Computed values

Within r2SCAN+rVV10, Ba1 Pb1 Te2 (R-3m, No. 166) is found to have a ΔH_f of -1.27 eV atom⁻¹.
Ga2 Ru3 Sb5 (I4/mmm, No. 139) was studied in r2SCAN+rVV10, where its ΔH_f equals -0.16 eV atom⁻¹.
Within HSE06, N1 Nd1 O5 Ta2 (Pnma, No. 62) (remark: 4f levels left out) is found to have a computed direct band gap of 3.48 eV.
YAlI2Br4 (P-1) was studied in r2SCAN+D4, where its ΔH_f equals -1.51 eV atom⁻¹.
The (111) surface plane of Cu1 Ga1 Ni2 Zn2 (P4/mmm, No. 123) (nonmagnetic calculation) was studied in r2SCAN, where its WF equals 4.58 eV.
Within r2SCAN, Hf3 In1 O12 Rb4 Sb1 (P3m1, No. 156) is found to have a computed direct band gap of 3.76 eV.
Within r2SCAN, CrB-type scandium monosilicide is found to have a ΔH_f of -0.87 eV atom⁻¹.
potassium oxalate (Pbam, No. 55) was studied in r2SCAN+rVV10, where its magnetic moment equals 0.00 Bohr magnetons per atom.
The (041) surface plane of Al2 Rh1 Sr1 (Cmcm, No. 63) was studied in r2SCAN, where its surface energy per unit area equals 1.01 J/m2.
zinc phosphorus triselenide (R-3, No. 148) (ion: Zn, by: vacancy, directions: 1) was studied in HSE06 (on a learned potential's structures, which DFT didn't relax again where its forces were small, with any size correction from that potential's own relaxations, and in HSE06's lattice), where its Zn vacancy migration barrier along the lowest-energy path (HSE06) equals 0.19 eV.
Within r2SCAN, Cu4 Ir5 Pt6 (P-3m1, No. 164) is found to have an average volume per atom of 14.0 Å³/atom.
Interstitial He in Sc2Os (I4/mmm) was studied in r2SCAN, where its He binding energy (one added atom) equals -1.46 eV, its volume occupied by a single inserted He atom equals 5.1 Å³ and its change in total magnetic moment of the cell on adding one He atom equals 0.00 μ_B.